{"compound": "H-covered Si(001)-2×1, with its top layer of Ge", "system": "reaction H* + H* → H2(g) (recombinative desorption; both atoms leave one Ge atom) with both atoms from the first of two neighbouring top atoms that aren't dimerised (GeH-H and GeH-H), 2.36 nm² surface cell", "method": "transition-state theory on r2SCAN+rVV10", "remark": "this method missed its lab check on barriers", "log10 of the rate constant of crossing the barrier in s⁻¹ (400 °C)": 1.7, "log10 of the rate constant of crossing the barrier in s⁻¹ (600 °C)": 4.5, "log10 of the rate constant of crossing the barrier in s⁻¹ (800 °C)": 6.2, "log10 of the rate constant of crossing the barrier in s⁻¹ (1000 °C)": 7.4}
{"compound": "otherwise uncovered silicon (001) surface with 2×1 periodicity", "system": "reaction PHC(CH3)3* → PC(CH3)3* + H* (decomposition of an adsorbed fragment; the group's H moves to a surface Si atom that is three or more bonds from its site, and its P atom bonds to a surface Si atom that is two bonds from its site) at the two atoms of one dimer (Si-PHC(CH3)3 and Si-H), 2.36 nm² surface cell", "method": "transition-state theory on HSE06-D3(BJ)//r2SCAN+rVV10", "remark": "r2SCAN+rVV10 missed its lab check on barriers", "log10 of the rate constant of crossing the barrier in s⁻¹ (400 °C)": 5.0, "log10 of the rate constant of crossing the barrier in s⁻¹ (600 °C)": 6.8, "log10 of the rate constant of crossing the barrier in s⁻¹ (800 °C)": 7.9, "log10 of the rate constant of crossing the barrier in s⁻¹ (1000 °C)": 8.7}
{"compound": "monoclinic HfO2(-111) after chlorination, carrying 2.3 terminal Cl/nm² and 6.9 bridging Cl/nm²", "system": "etch step *HfCl2 + *O + HF(g) + H2O(g) → *HfCl2-F + *O-H + H2O(g) (HF splitting its H-F bond over HfCl2 and O, with H2O as the proton's relay), at a site where one Hf atom starts bonded to O at 1.98, O at 2.03, O at 2.06, O at 2.17, O at 2.31, Cl at 2.42, Cl at 2.73 Å, 1.31 nm² cell", "method": "transition-state theory on ωB97M-V//r2SCAN+rVV10", "remark": "not checked against measurements; a barrierless path may exist; a higher saddle may lie on the way; includes the strain of a crowded layer; the products lie above the transition state", "log10 of the rate constant of crossing the barrier in s⁻¹ (from the adsorbed state, 25 °C)": -8.9, "log10 of the rate constant of crossing the barrier in s⁻¹ (from the adsorbed state, 250 °C)": -0.7, "log10 of the rate constant of crossing the barrier in s⁻¹ (from the adsorbed state, 600 °C)": 3.6}
{"compound": "H-covered Ge(001)-2×1, strained by −1.5% in its plane", "system": "reaction H* + H* → H2(g) (recombinative desorption) with one atom from each of two neighbouring top atoms that aren't dimerised (GeH-H and GeH-H), 2.48 nm² surface cell", "method": "transition-state theory on rev-vdW-DF2//r2SCAN+rVV10", "remark": "r2SCAN+rVV10 missed its lab check on barriers; a lower path may exist", "log10 of the rate constant of crossing the barrier in s⁻¹ (300 °C)": -0.6, "log10 of the rate constant of crossing the barrier in s⁻¹ (400 °C)": 1.8, "log10 of the rate constant of crossing the barrier in s⁻¹ (500 °C)": 3.6}
{"compound": "α-cristobalite SiO2(101) terminated by 4.9 non-geminal single silanol groups per nm²", "system": "reaction O-Zr(C5H5)(NMe2)2* → O-Zr(C5H5)(NMeCH2)* + HNMe2 (hydrogen transfer between ligands; following O-H* + ZrCp(NMe2)3 → O-Zr(C5H5)(NMe2)2* + HNMe2; the grafted Zr is bonded to one O of the surface), 1.63 nm² surface cell", "method": "transition-state theory on ωB97M-V//r2SCAN+rVV10", "remark": "not checked against measurements", "log10 of the rate constant of crossing the barrier in s⁻¹ (100 °C)": -7.4, "log10 of the rate constant of crossing the barrier in s⁻¹ (200 °C)": -3.0, "log10 of the rate constant of crossing the barrier in s⁻¹ (300 °C)": -0.2, "log10 of the rate constant of crossing the barrier in s⁻¹ (400 °C)": 1.8}
{"compound": "hydroxylated monoclinic ZrO2(-111), with 2.3 terminal OH, 2.3 bridging OH and 2.3 H2O per nm²", "system": "reaction O-H* + GaMe3 → O-GaMe2* + CH4 (first ligand exchange), 1.33 nm² surface cell", "method": "transition-state theory on ωB97M-V//r2SCAN+rVV10", "remark": "r2SCAN+rVV10 missed its lab check on barriers; other bonds change too", "log10 of the rate constant of crossing the barrier in s⁻¹ (from the adsorbed state, 100 °C)": 2.2, "log10 of the rate constant of crossing the barrier in s⁻¹ (from the adsorbed state, 200 °C)": 4.5, "log10 of the rate constant of crossing the barrier in s⁻¹ (from the adsorbed state, 300 °C)": 6.0, "log10 of the rate constant of crossing the barrier in s⁻¹ (from the adsorbed state, 400 °C)": 7.0}
{"compound": "(0001)-oriented β-Si3N4 covered by NH2 and NH species at respective areal densities of 6.0 and 6.0 per nm²", "system": "etch step (*N)2(*NH)Si(OCH3) + HF(g) + H2O(g) → (*N)2SiF(OCH3)···*NH2 + H2O(g) (HF adding across the Si-N back bond (to *NH), with H2O as the proton's relay), 1.50 nm² surface cell", "method": "transition-state theory on RPBE//r2SCAN+rVV10", "remark": "r2SCAN+rVV10 missed its lab check on barriers; the products lie above the transition state", "log10 of the rate constant of crossing the barrier in s⁻¹ (from the adsorbed state, 25 °C)": -11.4, "log10 of the rate constant of crossing the barrier in s⁻¹ (from the adsorbed state, 250 °C)": -1.3, "log10 of the rate constant of crossing the barrier in s⁻¹ (from the adsorbed state, 600 °C)": 4.0}
{"compound": "W(110) with 8.0 F/nm² on the terrace", "system": "etch step *WF5 + *F → WF6(g) (the W is an adatom, and takes F from the terrace), 1.13 nm² surface cell", "method": "transition-state theory on rev-vdW-DF2//r2SCAN+rVV10", "remark": "not checked against measurements; a higher saddle may lie on the way; the products lie above the transition state", "log10 of the rate constant of crossing the barrier in s⁻¹ (25 °C)": -13.8, "log10 of the rate constant of crossing the barrier in s⁻¹ (250 °C)": -2.6, "log10 of the rate constant of crossing the barrier in s⁻¹ (600 °C)": 3.4}